Relaxed structures from a DFT study of Ca on Al's site in GaAlSb2 (P-4m2)

They can include metastable forms and reference structures, such as a clean host or a free molecule. Learned potentials proposed many of the starting structures, and made any amorphous part.

A periodic cell (Al23CaGa24Sb48, atomic moments summing to 0.5 μB), relaxed in r2SCAN+rVV10:
96
Lattice="8.6766 0 -12.2576 4.3383 13.0149 -6.1288 8.6766 4.3383 12.2576" pbc="T T T"
Al 10.869 10.847 -15.32
Sb 10.846 8.684 -13.777
Sb 10.831 13.04 -13.808
Sb 15.177 12.453 -13.371
Ga 8.681 8.683 -12.245
Ga 13.005 8.682 -12.246
Ga 12.91 13.035 -12.176
Sb 8.514 2.205 -10.877
Sb 17.333 15.22 -10.758
Sb 8.688 6.522 -10.727
Sb 13 6.519 -10.722
Sb 12.985 10.823 -10.69
Sb 8.674 10.865 -10.738
Al 6.516 6.52 -9.196
Al 10.84 6.532 -9.157
Al 10.818 10.838 -9.168
Al 6.508 10.866 -9.192
Al 15.183 10.858 -9.181
Ca 10.797 1.789 -9.049
Sb 6.522 4.348 -7.664
Sb 6.519 8.694 -7.657
Sb 10.875 13.014 -7.679
Sb 10.856 4.401 -7.629
Sb 10.844 8.693 -7.629
Sb 15.182 8.687 -7.64
Sb 6.511 13.033 -7.647
Sb 15.193 13.028 -7.647
Ga 8.713 13.066 -6.157
Ga 4.342 0.021 -6.127
Ga 4.364 4.342 -6.133
Ga 8.702 4.423 -6.139
Ga 12.991 4.42 -6.125
Ga 4.348 8.689 -6.139
Ga 8.674 8.702 -6.114
Ga 13.015 8.698 -6.111
Ga 13.019 13.041 -6.131
Ga 17.363 13.019 -6.125
Sb 4.351 2.189 -4.6
Sb 8.68 2.232 -4.61
Sb 4.341 6.52 -4.617
Sb 8.674 6.551 -4.581
Sb 13.035 6.551 -4.571
Sb 4.339 10.874 -4.629
Sb 8.69 10.893 -4.616
Sb 13.004 10.881 -4.611
Sb 17.355 10.861 -4.598
Sb 13.075 15.198 -4.59
Sb 17.381 15.195 -4.605
Al 2.181 2.182 -3.06
Al 6.519 2.172 -3.067
Al 10.845 2.172 -3.067
Al 2.179 6.514 -3.065
Al 6.505 6.475 -3.073
Al 10.851 6.523 -3.051
Al 6.509 10.729 -3.101
Al 10.842 10.85 -3.057
Al 15.169 10.879 -3.081
Al 15.2 6.527 -3.043
Al 15.23 15.195 -3.049
Sb 15.148 4.314 -1.575
Sb 6.529 4.333 -1.531
Sb 10.847 4.345 -1.526
Sb 2.173 4.354 -1.522
Sb 6.5 8.598 -1.502
Sb 10.84 8.689 -1.508
Sb 15.154 8.724 -1.546
Sb 10.859 13.034 -1.537
Sb 15.195 13.027 -1.514
Ga 17.306 4.359 -0.059
Ga 8.684 4.34 0.007
Ga 13.018 4.343 -0.003
Ga 4.359 4.371 -0.022
Ga 8.675 8.677 0.015
Ga 13.012 8.682 0.011
Ga 17.323 8.725 -0.044
Ga 13.02 13.024 0
Ga 8.766 12.992 0.082
Sb 4.466 2.212 1.444
Sb 8.65 6.508 1.534
Sb 12.95 6.511 1.525
Sb 13.025 10.858 1.525
Sb 13.011 15.192 1.527
Sb 8.722 10.807 1.597
Al 6.548 2.198 3.037
Al 15.14 6.534 3.01
Al 10.818 15.163 3.029
Al 6.486 6.516 3.075
Al 10.805 6.505 3.077
Al 10.895 10.823 3.112
Sb 6.501 4.35 4.617
Sb 10.842 4.345 4.624
Sb 10.853 8.659 4.636
Sb 10.848 13.019 4.605
Ga 8.665 4.347 6.138
Ga 8.676 8.684 6.144
Sb 8.685 6.518 7.665

A periodic cell (Al11CaGa12Sb24, charge +1), relaxed in HSE06:
48
Lattice="-4.3383 -8.6766 -6.1288 4.3383 -8.6766 6.1288 -8.6766 4.3383 6.1288" pbc="T T T"
Al -6.567 -6.513 -3.101
Al -2.196 -10.934 -2.925
Sb -2.127 -4.593 -1.66
Sb -6.409 -4.338 -1.57
Sb -2.209 -13.105 -1.453
Sb -6.51 -8.63 -1.489
Sb -2.205 -8.645 -1.352
Ga -4.218 -4.378 -0.057
Ga -0.024 -13.005 0.01
Ga -8.682 -8.608 0.028
Ga 0.017 -8.644 0.031
Ga -8.466 -4.163 -0.008
Ga -4.38 -8.695 0.088
Sb -0.009 -10.84 1.524
Sb 0.002 -6.451 1.523
Sb -4.255 -2.182 1.502
Sb 0.007 -2.103 1.517
Sb -0.031 -15.059 1.641
Sb -4.368 -10.878 1.598
Sb -4.367 -6.484 1.564
Sb -8.679 -6.421 1.586
Sb -8.634 -1.978 1.65
Ca -10.816 -3.924 1.792
Al -6.418 -2.133 3.031
Al -6.519 -10.809 3.139
Al -2.161 -10.817 3.062
Al -6.508 -6.464 3.133
Al -2.166 -6.464 3.05
Al -2.138 -2.124 3.087
Sb 2.086 -8.752 4.53
Sb -2.162 -8.63 4.565
Sb -6.507 -4.268 4.623
Sb -2.196 -4.306 4.607
Sb -6.481 0.029 4.618
Sb -6.497 -12.979 4.686
Sb -6.502 -8.638 4.66
Ga -0.03 -8.682 6.12
Ga -4.281 -8.624 6.127
Ga 4.152 -8.526 6.09
Ga -4.349 -4.274 6.15
Ga -8.703 0.021 6.054
Ga -0.063 -4.335 6.16
Sb -4.335 -6.458 7.671
Sb -0.067 -6.514 7.673
Sb -4.321 -2.109 7.689
Al -6.511 -6.66 9.157
Al -2.198 -6.468 9.24
Al -6.517 -2.19 9.155

A periodic cell (Al11CaGa12Sb24, net moment 1 μB), relaxed in HSE06 with forces of up to 0.11 eV/Å left:
48
Lattice="-4.3383 -8.6766 -6.1288 4.3383 -8.6766 6.1288 -8.6766 4.3383 6.1288" pbc="T T T"
Al -6.548 -6.514 -3.099
Al -2.189 -10.939 -2.893
Sb -2.124 -4.61 -1.669
Sb -6.394 -4.341 -1.581
Sb -2.206 -13.124 -1.467
Sb -6.507 -8.633 -1.49
Sb -2.202 -8.664 -1.385
Ga -4.201 -4.351 -0.053
Ga -0.049 -4.292 -0.063
Ga -0.029 -12.996 0.018
Ga -8.687 -8.601 0.031
Ga 0.002 -8.65 0.03
Ga -8.454 -4.155 -0.017
Ga -4.366 -8.692 0.083
Sb 0.003 -10.832 1.529
Sb -4.357 -6.477 1.547
Sb -0.004 -6.449 1.508
Sb -4.265 -2.179 1.516
Sb 0.019 -2.1 1.527
Sb -0.02 -15.066 1.616
Sb -4.369 -10.866 1.594
Sb -8.68 -6.419 1.577
Sb -8.633 -1.993 1.623
Ca -10.815 -3.942 1.78
Al -6.434 -2.126 3.041
Al 2.16 -11.01 3.068
Al -6.522 -10.812 3.14
Al -2.157 -10.815 3.064
Al -6.501 -6.459 3.12
Al -2.163 -6.466 3.052
Al -2.136 -2.122 3.093
Sb 2.076 -8.76 4.525
Sb -6.508 -8.632 4.65
Sb -2.164 -8.629 4.572
Sb -6.51 -4.271 4.62
Sb -2.19 -4.307 4.608
Sb -6.496 0.031 4.622
Sb -6.502 -12.979 4.68
Ga -0.032 -8.677 6.14
Ga -4.29 -8.615 6.133
Ga 4.139 -8.526 6.098
Ga -4.349 -4.277 6.156
Ga -0.053 -4.334 6.169
Sb -4.345 -6.456 7.678
Sb -0.062 -6.508 7.679
Sb -4.327 -2.106 7.685
Al -2.199 -6.469 9.246
Al -6.529 -2.209 9.161

A periodic cell (Al11CaGa12Sb24, charge -1), relaxed in HSE06 with forces of up to 0.12 eV/Å left:
48
Lattice="-4.3383 -8.6766 -6.1288 4.3383 -8.6766 6.1288 -8.6766 4.3383 6.1288" pbc="T T T"
Al -6.528 -6.513 -3.097
Al -2.184 -10.948 -2.841
Sb -2.113 -4.68 -1.735
Sb -6.366 -4.344 -1.581
Sb -2.2 -13.152 -1.476
Sb -6.501 -8.636 -1.485
Sb -2.196 -8.689 -1.427
Ga -4.138 -4.314 -0.078
Ga -0.114 -4.246 -0.074
Ga -0.035 -12.981 0.033
Ga -0.026 -8.658 0.027
Ga -8.691 -8.592 0.029
Ga -8.439 -4.154 -0.027
Ga -4.338 -8.689 0.07
Sb -4.345 -6.458 1.521
Sb -0.01 -6.431 1.479
Sb -4.282 -2.176 1.529
Sb 0.036 -2.095 1.544
Sb -0.006 -15.069 1.601
Sb -4.372 -10.853 1.592
Sb 0.03 -10.818 1.552
Sb -8.681 -6.42 1.579
Sb -8.632 -2.009 1.604
Ca -10.815 -3.964 1.77
Al 2.132 -6.561 3.027
Al -2.159 -6.467 3.041
Al -6.525 -10.816 3.145
Al -2.152 -10.819 3.065
Al -6.487 -6.455 3.106
Al -6.448 -2.116 3.056
Al -2.135 -2.115 3.091
Al 2.155 -11.034 3.155
Sb 2.063 -8.752 4.517
Sb -6.513 -8.627 4.648
Sb -2.168 -8.627 4.575
Sb -6.517 -4.274 4.622
Sb -2.186 -4.308 4.604
Sb -6.523 0.037 4.64
Sb -6.51 -12.983 4.68
Ga -4.297 -8.606 6.144
Ga 4.119 -8.523 6.106
Ga -0.034 -8.673 6.153
Ga -4.349 -4.285 6.161
Ga -0.043 -4.332 6.171
Sb -4.371 -6.453 7.7
Sb -0.058 -6.502 7.686
Sb -4.331 -2.104 7.681
Al -2.205 -6.473 9.248

A periodic cell (Al11CaGa12Sb24, charge +1, net moment 2 μB), relaxed in HSE06:
48
Lattice="-4.3383 -8.6766 -6.1288 4.3383 -8.6766 6.1288 -8.6766 4.3383 6.1288" pbc="T T T"
Al -6.574 -6.507 -3.091
Al -2.186 -10.983 -2.95
Sb -2.115 -4.591 -1.707
Sb -6.41 -4.323 -1.583
Sb -6.518 -8.645 -1.515
Sb -2.2 -13.119 -1.443
Sb -2.199 -8.779 -1.348
Ga -4.216 -4.386 -0.079
Ga -0.014 -12.971 0.028
Ga -8.679 -8.614 0.024
Ga -8.481 -4.178 -0.022
Ga -4.403 -8.684 0.073
Sb -0.005 -10.823 1.548
Sb -4.357 -6.489 1.545
Sb -0.016 -6.452 1.524
Sb -4.243 -2.207 1.481
Sb 0.019 -2.122 1.497
Sb -0.034 -15.052 1.64
Sb -4.368 -10.866 1.584
Sb -8.671 -6.431 1.561
Sb -8.588 -1.989 1.622
Ca -10.819 -3.936 1.789
Al -6.393 -2.139 3.042
Al 2.161 -10.962 3.078
Al -6.523 -10.791 3.134
Al -2.176 -10.79 3.073
Al -6.503 -6.45 3.114
Al -2.176 -6.466 3.065
Al -2.128 -2.135 3.073
Sb 2.07 -8.729 4.555
Sb -2.177 -8.628 4.603
Sb -6.494 -4.276 4.623
Sb -2.188 -4.303 4.605
Sb -6.475 0.021 4.608
Sb -6.507 -12.958 4.68
Sb -6.508 -8.622 4.652
Ga -8.699 0.013 6.042
Ga 4.147 -8.534 6.109
Ga -0.041 -8.677 6.158
Ga -4.317 -8.575 6.153
Ga -8.652 -4.3 6.162
Ga -4.337 -4.267 6.158
Ga -0.058 -4.335 6.166
Sb -0.074 -6.504 7.681
Sb -4.343 -6.43 7.696
Sb -4.329 -2.104 7.688
Al -6.526 -2.196 9.164
Al -2.2 -6.464 9.26

A periodic cell (Al11CaGa12Sb24, charge +1), relaxed in HSE06:
48
Lattice="-4.3383 -8.6766 -6.1288 4.3383 -8.6766 6.1288 -8.6766 4.3383 6.1288" pbc="T T T"
Al -6.574 -6.506 -3.097
Al -2.191 -10.939 -2.94
Sb -2.133 -4.585 -1.643
Sb -6.417 -4.329 -1.564
Sb -2.214 -13.106 -1.458
Sb -6.508 -8.632 -1.494
Sb -2.204 -8.673 -1.33
Ga -4.228 -4.38 -0.053
Ga -0.03 -12.997 0
Ga -8.677 -8.611 0.025
Ga -8.48 -4.167 -0.01
Ga -4.386 -8.702 0.094
Sb -0.006 -10.842 1.531
Sb 0.005 -6.454 1.522
Sb -4.258 -2.177 1.5
Sb 0.004 -2.112 1.524
Sb -0.057 -15.053 1.621
Sb -4.378 -10.884 1.604
Sb -4.363 -6.487 1.566
Sb -8.677 -6.422 1.582
Sb -8.605 -1.965 1.628
Ca -10.81 -3.885 1.842
Al -2.16 -6.466 3.048
Al -6.41 -2.133 3.035
Al -6.525 -10.812 3.142
Al -2.164 -10.817 3.056
Al -6.508 -6.468 3.127
Al -2.141 -2.13 3.086
Sb 2.098 -8.751 4.533
Sb -2.159 -8.631 4.558
Sb -6.508 -4.273 4.619
Sb -2.192 -4.309 4.604
Sb -6.478 0.033 4.617
Sb -6.503 -12.979 4.689
Sb -6.506 -8.637 4.657
Ga -0.028 -8.681 6.114
Ga -4.277 -8.61 6.115
Ga 4.163 -8.541 6.096
Ga -4.348 -4.269 6.143
Ga -8.698 0.014 6.053
Ga -8.649 -4.313 6.165
Ga -0.063 -4.336 6.16
Sb -0.068 -6.516 7.672
Sb -4.336 -6.446 7.668
Sb -4.322 -2.111 7.69
Al -6.508 -6.661 9.154
Al -2.2 -6.465 9.239
Al -6.517 -2.193 9.154

A periodic cell (Al11CaGa12Sb24, charge +1), relaxed in DD-RSH-CAM with forces of up to 0.12 eV/Å left:
48
Lattice="-4.3383 -8.6766 -6.1288 4.3383 -8.6766 6.1288 -8.6766 4.3383 6.1288" pbc="T T T"
Al -6.567 -6.514 -3.104
Al -2.196 -10.932 -2.917
Sb -2.124 -4.628 -1.697
Sb -6.4 -4.338 -1.577
Sb -2.208 -13.111 -1.459
Sb -6.509 -8.63 -1.496
Sb -2.206 -8.636 -1.361
Ga -4.202 -4.379 -0.067
Ga -0.023 -13.008 0.014
Ga -8.681 -8.604 0.029
Ga 0.015 -8.642 0.03
Ga -8.458 -4.155 -0.007
Ga -4.38 -8.694 0.089
Sb -0.005 -10.838 1.53
Sb 0 -6.444 1.523
Sb -4.253 -2.185 1.507
Sb 0.013 -2.099 1.52
Sb -4.371 -10.879 1.606
Sb -4.369 -6.48 1.569
Sb -8.683 -6.415 1.592
Sb -0.016 -15.054 1.664
Sb -8.648 -1.974 1.674
Ca -10.817 -3.93 1.792
Al -2.166 -6.463 3.047
Al -6.418 -2.131 3.03
Al -6.519 -10.812 3.145
Al -2.159 -10.817 3.059
Al -6.51 -6.464 3.132
Al -2.134 -2.123 3.084
Sb 2.082 -8.756 4.515
Sb -2.163 -8.629 4.558
Sb -6.509 -4.266 4.616
Sb -2.196 -4.306 4.598
Sb -6.485 0.029 4.615
Sb -6.498 -12.981 4.694
Sb -6.501 -8.638 4.658
Ga -8.717 0.028 6.044
Ga -0.03 -8.683 6.12
Ga -4.28 -8.627 6.131
Ga 4.143 -8.518 6.092
Ga -4.349 -4.274 6.148
Ga -0.064 -4.335 6.159
Sb -4.339 -6.456 7.68
Sb -0.071 -6.514 7.681
Sb -4.318 -2.107 7.695
Al -6.512 -6.673 9.164
Al -2.202 -6.467 9.245
Al -6.518 -2.192 9.151

A periodic cell (Al11CaGa12Sb24, net moment 1 μB), relaxed in DD-RSH-CAM with forces of up to 0.14 eV/Å left:
48
Lattice="-4.3383 -8.6766 -6.1288 4.3383 -8.6766 6.1288 -8.6766 4.3383 6.1288" pbc="T T T"
Al -6.547 -6.515 -3.101
Al -2.189 -10.937 -2.885
Sb -2.121 -4.648 -1.706
Sb -6.383 -4.342 -1.588
Sb -2.204 -13.131 -1.472
Sb -6.506 -8.633 -1.496
Sb -2.203 -8.655 -1.393
Ga -4.183 -4.351 -0.063
Ga -0.064 -4.285 -0.074
Ga -0.028 -12.998 0.021
Ga -8.687 -8.597 0.031
Ga 0 -8.647 0.029
Ga -8.446 -4.147 -0.017
Ga -4.365 -8.691 0.084
Sb 0.008 -10.83 1.536
Sb -0.006 -6.441 1.507
Sb -4.263 -2.182 1.52
Sb 0.025 -2.097 1.53
Sb -0.006 -15.062 1.638
Sb -4.371 -10.866 1.602
Sb -4.359 -6.472 1.55
Sb -8.684 -6.413 1.583
Sb -8.646 -1.989 1.645
Ca -10.815 -3.948 1.78
Al -2.164 -6.465 3.049
Al -6.434 -2.125 3.04
Al 2.16 -11.025 3.077
Al -6.523 -10.815 3.147
Al -2.155 -10.816 3.062
Al -6.503 -6.459 3.119
Al -2.132 -2.12 3.09
Sb 2.072 -8.764 4.512
Sb -6.507 -8.632 4.647
Sb -2.166 -8.629 4.564
Sb -6.512 -4.27 4.613
Sb -2.19 -4.307 4.599
Sb -6.5 0.031 4.62
Sb -6.503 -12.981 4.688
Ga -0.032 -8.678 6.14
Ga -4.29 -8.616 6.137
Ga 4.13 -8.518 6.099
Ga -4.349 -4.276 6.155
Ga -0.053 -4.334 6.169
Sb -4.35 -6.454 7.688
Sb -0.065 -6.508 7.687
Sb -4.325 -2.104 7.691
Al -2.203 -6.467 9.25
Al -6.53 -2.212 9.156

A periodic cell (Al11CaGa12Sb24, charge -1), relaxed in DD-RSH-CAM:
48
Lattice="-4.3383 -8.6766 -6.1288 4.3383 -8.6766 6.1288 -8.6766 4.3383 6.1288" pbc="T T T"
Al -6.535 -6.512 -3.092
Al -2.186 -10.954 -2.843
Sb -2.115 -4.695 -1.751
Sb -6.361 -4.338 -1.589
Sb -2.202 -13.163 -1.482
Sb -6.508 -8.635 -1.489
Sb -2.197 -8.696 -1.424
Ga -4.135 -4.32 -0.078
Ga -0.113 -4.244 -0.081
Ga -0.033 -12.974 0.027
Ga -0.021 -8.654 0.031
Ga -8.693 -8.589 0.035
Ga -8.433 -4.154 -0.028
Ga -4.345 -8.688 0.074
Sb -4.343 -6.461 1.531
Sb -0.013 -6.424 1.487
Sb -4.274 -2.174 1.524
Sb -0.015 -15.061 1.607
Sb -4.373 -10.853 1.599
Sb 0.029 -10.814 1.559
Sb -8.682 -6.415 1.589
Sb 0.027 -2.097 1.551
Sb -8.622 -2.006 1.609
Ca -10.815 -3.97 1.771
Al 2.132 -6.568 3.022
Al -2.159 -6.469 3.045
Al -6.525 -10.815 3.145
Al -2.154 -10.817 3.062
Al -6.487 -6.453 3.104
Al -6.436 -2.12 3.054
Al -2.139 -2.116 3.096
Al 2.157 -11.042 3.152
Sb 2.06 -8.76 4.509
Sb -6.51 -8.624 4.638
Sb -2.172 -8.631 4.569
Sb -6.517 -4.276 4.615
Sb -2.184 -4.311 4.6
Sb -6.516 0.031 4.63
Sb -6.507 -12.981 4.676
Ga -4.298 -8.599 6.145
Ga 4.118 -8.521 6.104
Ga -0.037 -8.666 6.152
Ga -4.349 -4.28 6.158
Ga -0.044 -4.33 6.173
Sb -0.06 -6.498 7.696
Sb -4.368 -6.443 7.707
Sb -4.329 -2.104 7.69
Al -2.205 -6.473 9.252

A periodic cell (Al11CaGa12Sb24, charge +1, net moment 2 μB), relaxed in DD-RSH-CAM:
48
Lattice="-4.3383 -8.6766 -6.1288 4.3383 -8.6766 6.1288 -8.6766 4.3383 6.1288" pbc="T T T"
Al -6.574 -6.508 -3.092
Al -2.186 -10.978 -2.938
Sb -2.113 -4.633 -1.745
Sb -6.4 -4.324 -1.591
Sb -6.516 -8.646 -1.522
Sb -2.198 -13.126 -1.449
Sb -2.202 -8.759 -1.363
Ga -4.198 -4.388 -0.091
Ga -0.012 -12.97 0.031
Ga -8.678 -8.609 0.024
Ga 0.02 -8.638 0.03
Ga -8.472 -4.171 -0.021
Ga -4.399 -8.685 0.072
Sb -4.358 -6.485 1.548
Sb -0.019 -6.446 1.523
Sb -4.241 -2.212 1.485
Sb 0.027 -2.12 1.5
Sb -4.371 -10.866 1.593
Sb 0.001 -10.821 1.558
Sb -8.676 -6.425 1.568
Sb -8.601 -1.986 1.643
Sb -0.023 -15.046 1.661
Ca -10.817 -3.939 1.79
Al -6.392 -2.138 3.04
Al 2.161 -10.978 3.09
Al -6.523 -10.794 3.141
Al -2.174 -10.789 3.07
Al -2.176 -6.465 3.062
Al -6.505 -6.449 3.112
Al -2.123 -2.134 3.069
Sb 2.065 -8.733 4.543
Sb -6.507 -8.62 4.649
Sb -2.179 -8.627 4.596
Sb -6.497 -4.274 4.617
Sb -2.188 -4.302 4.597
Sb -6.479 0.019 4.605
Sb -6.508 -12.96 4.688
Ga -8.715 0.018 6.031
Ga 4.14 -8.527 6.112
Ga -0.042 -8.678 6.16
Ga -4.317 -8.576 6.157
Ga -4.337 -4.266 6.156
Ga -0.057 -4.334 6.165
Sb -0.079 -6.503 7.69
Sb -4.348 -6.428 7.707
Sb -4.326 -2.102 7.695
Al -6.528 -2.199 9.159
Al -2.204 -6.462 9.266
